KSn4P3O12 (R3c), -2.4% biaxial strain in the (0001) plane
functional: revTPSS
hole eff. mass (directional harmonic avg.): 2.177 m_0

PtS4Sn (C2/m, No. 12), uniaxial strain ∥ [001]: -1.5%
functional: PBE+D3(BJ)
remark: doubtful
hole eff. mass (directional harmonic avg.): 0.982 m_0

Br4Zr (P2/c, No. 13), (001) biaxial strain, ε = -3%
functional: GLLB-SC
remark: doubtful
hole eff. mass (directional harmonic avg.): 1.352 m_0

MoS8W3 (Imm2, No. 44), (010) biaxial strain, ε = +1%
functional: DFT-PBE
hole eff. mass (directional harmonic avg.): 0.618 m_0

Ge2O5Sc2 (P-3m1, No. 164)
functional: DFT (LDA)
remark: doubtful
hole eff. mass (directional harmonic avg.): 1.850 m_0

HfLa4O12Zr2 (R-3, No. 148), uniaxial strain ∥ [11-20]: +1%
functional: DFT-PBEsol
hole eff. mass (directional harmonic avg.): 1.082 m_0
strain energy Es: 0.902 meV per atom
σ (uniaxial, tension positive): 2.266 GPa

GaInN3Y (P3m1, No. 156)
functional: PBE+rVV10L
hole eff. mass (directional harmonic avg.): 0.682 m_0

β-Li3O4P
functional: DFT-PBE
hole eff. mass (directional harmonic avg.): 3.285 m_0

GeSc2Se2Te2 (I-4m2, No. 119)
functional: mBJ
hole eff. mass (directional harmonic avg.): 0.230 m_0

AlAsGaP (I2_12_12_1, No. 24)
functional: DFT-PBEsol
hole eff. mass (directional harmonic avg.): 0.224 m_0
shear modulus (VRH average): 45.00 GPa
Young's modulus (Voigt–Reuss–Hill average): 113.2 GPa
Poisson's ratio (Voigt–Reuss–Hill average): 0.258
empirical-model Hv: 6.795 GPa

Cl2Mg (P4_2/mnm, No. 136), (001) biaxial strain, ε = -1%
functional: DFT-PBEsol
hole eff. mass (directional harmonic avg.): 1.498 m_0

La3LuO6 (Pm, No. 6), [001], [010] shear strain component = +1.8%
functional: DFT-PBE
hole eff. mass (directional harmonic avg.): 2.165 m_0
strain energy Es: 0.709 meV per atom
shearing stress (τ): 0.798 GPa

F4Sn (I4/mmm, No. 139), P = 2 GPa
functional: optB88-vdW
remark: doubtful
hole eff. mass (directional harmonic avg.): 3.106 m_0

O4TiZr (I4_1/amd, No. 141)
functional: DFT (LDA)
hole eff. mass (directional harmonic avg.): 3.073 m_0

HfO4Zr (P-4m2, No. 115)
functional: mBJ
hole eff. mass (directional harmonic avg.): 1.587 m_0

Ge2S3Sn (Cm, No. 8)
functional: DFT (r2SCAN)
hole eff. mass (directional harmonic avg.): 0.454 m_0

GeN8Si4Zr (I-4, No. 82)
functional: DFT (r2SCAN)
remark: doubtful
hole eff. mass (directional harmonic avg.): 2.044 m_0

MoSe8W3 (Pmm2, No. 25), (010) biaxial strain, ε = +1.5%
functional: DFT-PBE
hole eff. mass (directional harmonic avg.): 0.765 m_0

Br3Cl3Cs2Sn2 (P4mm, No. 99)
functional: PW91
hole eff. mass (directional harmonic avg.): 0.070 m_0

24R-SiC (R3m), at 16 GPa
functional: DFT (r2SCAN)
hole eff. mass (directional harmonic avg.): 0.626 m_0
measured: SiC (α, P63mc) at ambient pressure: hole mass 1 m_e (weighted average)

GaAl2BN4 (Pmm2), at 4 GPa
functional: optB88-vdW
hole eff. mass (directional harmonic avg.): 1.275 m_0

O2SnZn (P4mm, No. 99), P = 0.5 GPa
functional: PBE+D3(BJ)
remark: doubtful
hole eff. mass (directional harmonic avg.): 0.983 m_0

CsCl-type BrCs (Pm-3m, No. 221), P = 1 GPa
functional: SCAN
remark: doubtful
hole eff. mass (directional harmonic avg.): 1.098 m_0

AsCuK2 (Cmcm, No. 63)
functional: DFT-PBEsol
hole eff. mass (directional harmonic avg.): 1.778 m_0